HSE06 hybrid DFT gives Sr2Lu6O11 [C2/m] a computed band gap Eg of 4.84 eV.
HSE06 hybrid DFT gives VSe2I2 [C2/m] a computed band gap Eg of 1.89 eV.
HSE06 hybrid DFT predicts that MgBeSe2 [Cmmm] has a computed band gap Eg of 3.90 eV.
HSE06 hybrid DFT gives Tl2ZrSnS4 [C2/c] a computed band gap Eg of 1.29 eV.
GW (G0W0@r2SCAN) predicts that KLiBeTe2 [I-4m2] has a computed band gap Eg of 3.70 eV.
r2SCANh predicts that NaY2NbO6 [R3] has a computed band gap Eg of 4.91 eV.
r2SCAN+rVV10 predicts that Rb2Cu4Se3 [Fmmm] has a computed band gap Eg of 0.00 eV.
HSE06+D3 gives KCuGaF6 [P-42_1m] a computed band gap Eg of 4.67 eV.
DFT (PBE) gives NdIrAl4Si2 [P4/mmm] (remark: 4f levels left out) a computed band gap Eg of 0.00 eV.
r2SCAN+rVV10 predicts that Br [Cmce] has a computed band gap Eg of 1.62 eV.
r2SCAN meta-GGA gives CsAgSiCl6 [P2_1] a computed band gap Eg of 2.92 eV.
r2SCAN meta-GGA predicts that CsGeICl2 [Cm] has a computed band gap Eg of 1.54 eV.